[r2SCAN on an unrelaxed geometry taken from a crystal] gaseous Nb(C9H18N)4 (C9H18N has SMILES CC(C)(C)C(=[N-])C(C)(C)C), from the crystal with space group Pnna, 4 formula units per primitive cell: E(S = 3/2) − E(S = 1/2) = 275 kJ/mol